A (100)-oriented surface of orthorhombic cesium selenocyanate (CsSeCN) (Pnma) (Se termination above CsC, from the bulk band edges) was studied in r2SCAN+rVV10, where its ionization potential equals 5.6 eV.